First-principles data

## orthorhombic ytterbium lutetium telluride (YbLu2Te4) (space group Cmmm, No. 65)
r2SCAN+rVV10 results
remark: the magnetic order is undecided
maximum local magnetic moment: 0.27 μ_B
spontaneous magnetization: 0.01 T
abs(P(EF)): 81 %
energy advantage of parallel spin alignment over the best alternative arrangement: 0.1 meV per magnetic atom

## TaS (space group R-3m)
GGA-PBE results
crystal density: 8.27 g/cm³
decomposition energy (negative if stable): 95 meV/atom
atomization energy per atom: 6.41 eV atom⁻¹
DOS(EF): 0.27 per eV per atom
experimental value: TaS (phase not stated): density = 9.2 g/cm³

## orthorhombic niobium dioxide bromide (NbO2Br) (space group Ama2, No. 40)
r2SCAN+rVV10 results
ΔEf: -2.38 eV atom⁻¹

## trigonal lanthanum silver mercury arsenide (LaAgHgAs2) (space group P3m1, No. 156)
r2SCAN+rVV10 results
modulus of rigidity: 18 GPa
Young's modulus E: 49 GPa

## CsMnFeF6 (space group Imma)
r2SCAN+U results
net magnetization: 0.00 μB per atom

## orthorhombic sodium vanadium fluoride (NaVF3) (space group Fddd, No. 70)
r2SCAN+rVV10 results
cell volume per atom: 12.9 Å³ per atom

## TiMnBe (space group Cmcm)
GGA-PBE results
crystal density: 5.26 g/cm³
decomposition energy (negative if stable): -3 meV/atom
atomization energy per atom: 4.54 eV atom⁻¹
DOS(EF): 0.69 per eV per atom

## KCuAsO4 (space group I-4)
r²SCAN results
maximum local magnetic moment: 0.68 μ_B
spontaneous magnetization: 0.11 T
energy advantage of parallel spin alignment over the best alternative arrangement: 3 meV per magnetic atom

## LiCrVO4F (space group P-1), element: Li
PBE+U results
calculated electronic band gap of the fully Li-deintercalated structure: 0.11 eV

## orthorhombic cesium beryllium platinum selenide (Cs2Be2PtSe4) (space group Cmc21, No. 36)
r2SCAN+rVV10 results
cell volume per atom: 25.6 Å³ per atom

## cubic potassium hexafluorobromate (KBrF6) (space group F-43m, No. 216)
a fit to the RPA's screening (on r2SCAN's bands) results
range-separation parameter: 1.29 Å⁻¹

## orthorhombic cesium cobalt oxide (CsCoO2) (space group Cmce, No. 64)
r2SCAN+U results
crystal density: 4.81 g/cm³
decomposition energy (negative if stable): -34 meV/atom

## tetragonal barium manganese oxide (Ba3Mn5O8) (space group P-4, No. 81)
r2SCAN+U results
maximum local magnetic moment: 4.08 μ_B
spontaneous magnetization: 0.22 T
energy advantage of parallel spin alignment over the best alternative arrangement: -87 meV per magnetic atom

## triclinic beryllium boride (Be9B40) (space group P1, No. 1)
diffusion Monte Carlo on cohesion (with LDA's fixed nodes) results
DMC cohesive energy: 5.55 eV atom⁻¹

## monoclinic Li2CuO2(O2) (space group C2/m, No. 12)
GGA-PBE results
crystal density: 3.46 g/cm³
decomposition energy (negative if stable): 36 meV/atom
atomization energy per atom: 3.77 eV atom⁻¹
DOS(EF): 0.20 per eV per atom

## tetragonal barium cobalt fluoride (BaCoF4) (space group I-42m, No. 121)
r²SCAN results
crystal density: 4.27 g/cm³
atomization energy per atom: 4.82 eV atom⁻¹
experimental value: BaCoF4 (Cmc21): density = 4.98 g/cm³ (single crystal)